Compound, Case, Functional, Voronoi atomic spin population ρ [electrons]
silicon-I, "point defect Ta_Si, charge 0, spin 1/2, about D2d symmetry, nucleus: Si with 4 Si at 2.35 to 2.36 Å, 3.9 Å from the atom with the most spin, mean of 8 alike", DD-PBE0 on HSE06 geometries, 0.013